ZrGeO4 (space group I41/a) was studied in revPBE+D3, where its single-crystal elastic constant C33 equals 295 GPa, its single-crystal elastic constant C44 equals 69.3 GPa and its single-crystal elastic constant C66 equals 89.5 GPa.